Simulation summary

At the DD-r2SCAN level, a Pt substitutional on Ga in β-Ga2O3 (Ga site type: 6 × O at mean 2.00 Å, spin polarization 0 μB at q = +1 and 1 μB at q = 0) (remark: such values missed their lab check) shows a vertical photoionization energy for electron emission from charge state 0 of 3.15 eV.
According to r2SCAN, a Mo substitutional on Hf in baddeleyite-type HfO2 (net spin moment: 2 μB for charge 0, 3 μB for charge -1) (remark: such energies were too low in their lab check) has a vertical photoionization energy for electron emission from charge state -1 of 2.52 eV.
According to HSE06, a Nb substitutional on Si in alpha-quartz SiO2 (P3_221, no. 154) (net spin moment: 2 μB for charge -1, 1 μB for charge -2) (remark: a lower electronic state was found; such energies were too low in their lab check) has a vertical photoionization energy for electron emission from charge state -2 of 4.06 eV and a vertical PL energy, valence band hole captured by the defect at q = -2 of 3.77 eV.
According to HSE06, a defect pair of interstitial H and an O vacancy in monoclinic InGaZnO4 (P2/m, no. 10) (ordered-cation cell, O site, neighbours 1 Ga + 3 In, d_avg = 2.15 Å, M = 0 μB (q = +3), M = 1 μB (q = +2), metastable at q = +2) (remark: one charge is never the lowest (negative U); the pair isn't bound at some charges; an unsure charge correction; such energies were too low in their lab check) has a vertical photoionization energy for electron emission from charge state +2 of 1.31 eV and a vertical PL energy, valence band hole captured by the defect at q = +2 of 1.71 eV.
According to r2SCAN, a substitutional Cu atom in Si (net spin moment: 0 μB for charge -1, 1 μB for charge -2) (remark: the spin is unsure; such energies were too low in their lab check) has a vertical photoionization energy for electron emission from charge state -2 of 0.10 eV and a vertical PL energy, valence band hole captured by the defect at q = -2 of 0.68 eV.
At the r2SCAN level, interstitial Mo in GaN (net spin moment: 2 μB for charge +2, 1 μB for charge +1) (remark: such energies were too low in their lab check) shows a vertical photoionization energy for electron emission from charge state +1 of 1.12 eV and a vertical PL energy, valence band hole captured by the defect at q = +1 of 1.25 eV.
According to r2SCAN, a Se substitutional on C in 4H-SiC (P6_3mc, no. 186) (at a hexagonal (h) C lattice site, total spin moment 0 μB in the +2 charge state and 1 μB in the +1 charge state) (remark: such energies were too low in their lab check) has a vertical photoionization energy for electron emission from charge state +1 of 1.22 eV and a vertical PL energy, valence band hole captured by the defect at q = +1 of 1.39 eV.
At the HISS level, a Zr substitutional on Si in β-Si3N4 (net spin moment: 1 μB for charge -1, 0 μB for charge -2) (remark: such values missed their lab check) shows a vertical photoionization energy for electron emission from charge state -2 of 2.48 eV and a vertical PL energy, valence band hole captured by the defect at q = -2 of 4.15 eV.